* Ag2MgGeS4 (space group I-4): the RPA on the volume (on r²SCAN's orbitals) volume by the RPA 22.19 Å³ per atom